Computed values

[Boltzmann equation in PET-MAD, on a structure that the potential relaxed and DFT didn't] zinc-blende BeS, temperature: 300, grain: 20: mean phonon thermal conductivity κph at 300 K and 20 nm grain size from the Boltzmann transport equation with a machine-learned interatomic potential = 21.81 W/(m K)
[Boltzmann equation in PET-MAD, on a structure that the potential relaxed and DFT didn't] ZrSnO₄ (P2/c), temperature: 300, grain: 20: mean phonon thermal conductivity κph at 300 K and 20 nm grain size from the Boltzmann transport equation with a machine-learned interatomic potential = 5.02 W/(m K)